Computed values

At the rev-vdW-DF2 level, the reaction Hf(CH3O)(MeCp)2(CH3)* + H* → Hf(CH3O)(MeCp)2* + CH4* on Si-terminated HfSi(210) (axes b < c < a) shows a Hf–C distance in the transition state, breaking bond of 2.46 Å, a forming C-H bond distance at the TS of 1.43 Å, a TS imaginary mode frequency with a frozen slab (absolute value) of 1181 1/cm, a total net Bader charge of the adsorbed species in the TS geometry of -0.12 e and a zero-point energy correction to the forward activation energy of -0.08 eV. At the rev-vdW-DF2 level, the reaction HfH(cyclo[CCHCHCHCH])(Cp)* → HfH(cyclo[CCHCHCHCH])* + (Cp)* on Hf/N-terminated HfN(100) shows a Hf–C distance in the transition state, breaking bond of 3.23 Å, a TS imaginary mode frequency with a frozen slab (absolute value) of 103 1/cm, a total net Bader charge of the adsorbed species in the TS geometry of -1.17 e and a zero-point energy correction to the forward activation energy of -0.12 eV.